Computed values

Ru2BC [P-6m2, hexagonal], m/n superlattice, m = 3, n = 3
functional: MS-PBEl
heat of formation: 0.15 eV atom⁻¹

SnCoMnZr [F-43m, cubic]
functional: PET-OMat-S (machine-learned potential)
heat of formation: -0.22 eV atom⁻¹